We ran PBEsol on the band of the O-H stretch of hydrogen-bonded OH bonded to two Zn (one mode per cell) at the reacting site after the step O-H* + AlMe3 → O-AlMe2* + CH4 on InGaZnO4 (amorphous, surface OH: 6.9 nm⁻²) (1.2 nm² per periodic cell) (remark: one small patch, and a learned potential made the glass; the product may have lower forms) and found that its d_avg of the bonds involved in the stretching mode is 0.995 Å.